Simulation summary

According to PBEsol ΔSCF on r²SCAN+rVV10 geometries, a C atom (in C6H6N; bonded to H and 2 C; one of 5 alike) of the adsorbed product of the step OH* + aniline → NHPh* + H2O on amorphous SiO2 with a surface OH density of 4.1 nm⁻² (coverage = 0.69/nm2) (remark: not checked against measurements; one small patch, and a learned potential made the glass; the surface is metastable, as it has a lower form; the product may have lower forms) has a core-level C 1s binding-energy shift (relative to C bonded to H and 2 C in gaseous aniline, C-C 1.39 to 1.40 Å) of 0.02 eV.